Formula & Case & Theory & Remark & Result \\
\hline
methylated amorphous SiO2 (a model of SiOCH), with 2.8 Si-CH3 and 1.4 OH per nm² & reaction FC6H4NH2 → C6H5FN* + H* (by N-H scission, opening one of the surface's Si-O bonds), 1.45 nm² cell & ωB97M-V//r²SCAN+rVV10 & not checked against measurements; one patch of a glass that a learned potential made; the slab may have a lower form & energy change of reaction from isolated reactants to adsorbed products -0.62 eV \\
elementary step Co(CH$_2$CHCH$_2$)(CO)* → Co(CO)* + CH$_2$CHCH$_2$* on CoAl(110) with mixed Al/Co termination & - & rev-vdW-DF2 & this method puts whole depositions too far uphill & reaction energy with each species adsorbed separately 0.25 eV \\
bare molybdenum(110) & reaction Mo(cht)(CO)3 → Mo(cht)(CO)3* (between the inhibitors; Mo(cht)(CO)3 = tricarbonyl(cycloheptatriene)molybdenum) at a full inhibitor layer of trimethoxy(propyl)silane (bound by Si(nPr)(OMe)3 → SiC5H13O2* + CH2O* + ½ H2; 2.0 per nm²), in-plane cell area 1.54 nm² & rev-vdW-DF2//r²SCAN+rVV10 & not checked against measurements; the inhibitors move aside, over an unknown barrier & energy change of reaction from isolated reactants to adsorbed products -2.04 eV \\
amorphous Al$_2$O$_3$ with 7.2 OH per 100 Å² of surface & reaction O-[C4H12NSi]* + WCl5 → O-WCl4* + [C4H12NSi]Cl at a full inhibitor layer of bis(dimethylamino)dimethylsilane (bound by SiMe2(NMe2)2 + H* → SiC4H12N* + C2H7N; 1.8 per nm²), less one molecule per cell,, in-plane cell area 1.11 nm² & r²SCAN+rVV10 & not checked against measurements; one patch of a glass that a learned potential made; other bonds change too; the slab has a lower form & energy change of reaction from isolated reactants to adsorbed products -1.26 eV; ΔE, separated reactants → separated products -0.83 eV \\